With HSE12s, we obtain for the (110) surface of Hf2Pt3Pd [P4mm] (9.7 Å film) (remark: doubtful: it includes the strain energy of another functional's geometry) a surface formation energy of 1.53 J/m².